Computed values

hybrid DFT (HSE06) predicts that a Ta atom occupying a Ga lattice site in wurtzite gallium nitride [P6_3mc] (most stable geometry for each charge state) (remark: not checked against measurements) has a transition level above valence band (+2/+1) of 2.95 eV, a pressure coefficient of the transition level's height above the valence band (+2/+1) of -4 meV/GPa and a pressure coefficient of the transition level's depth below the conduction band (+2/+1) of 42 meV/GPa.
rev-vdW-DF2 gives Cl in place of one Si atom 1.5 Å below the Si-terminated IrSi(011) surface (axes b < a < c) (remark: metastable, as the impurity lies over 1 eV lower away from the site) a height of Cl above the clean surface's top atoms of -1.27 Å, a displacement of Cl from the lattice site of 0.34 Å, a distance from Cl to the nearest Ir of 2.40 Å, a distance from Cl to the nearest Si of 2.76 Å, a Bader charge of Cl of -0.38 e and a largest displacement of a host atom of 0.34 Å.